HSE run on scandium bismuth selenide (Sc5BiSe4) (space group Immm) (remark: doubtful: it includes the strain energy of another functional's geometry) finished: ΔHf = -1.5 eV per atom
vdW-DF3-opt1 run on intermetallic Ta3W4 (space group R3m) (remark: doubtful: it includes the strain energy of another functional's geometry) finished: ΔHf = -0.1 eV per atom
MACE-MPA-0 (machine-learned potential) run on CHfNbS (space group P-3m1) finished: ΔHf = -1.1 eV per atom
GGA-PBEsol run on PdB (space group I41/amd) finished: ΔHf = 0.0 eV per atom
PET-OMat-S (machine-learned potential) run on copper indium aluminum telluride (CuIn4AlTe8) (space group P-42m) finished: ΔHf = -0.3 eV per atom
GGA-PBEsol run on Ge3SnS2Se2 (space group Pmm2) (remark: doubtful: it relaxed to a cell whose proportions differ from the given one's by over 8%) finished: ΔHf = -0.3 eV per atom
r²SCAN+D3(BJ) run on Ag2AlSbTe4 (space group C2) (remark: doubtful: it includes the strain energy of another functional's geometry) finished: ΔHf = -0.1 eV per atom
RPA@PBEsol run on TaNbCo3Cu (space group R3m) (remark: doubtful: it includes the strain energy of another functional's geometry) finished: ΔHf = 0.0 eV per atom
optB88-vdW run on Nb2ReS4Se2 (space group P3m1) (remark: doubtful: it includes the strain energy of another functional's geometry) finished: ΔHf = -0.9 eV per atom
r²SCAN+rVV10 run on AgAuB2O4 (space group C2) (remark: doubtful: it includes the strain energy of another functional's geometry) finished: ΔHf = -1.6 eV per atom
PET-OMat-S (machine-learned potential) run on Ni4AgCu (space group Amm2) finished: ΔHf = 0.2 eV per atom
PET-OMAD-S (machine-learned potential) run on CdPb3S3Se (space group R3m) finished: ΔHf = -0.5 eV per atom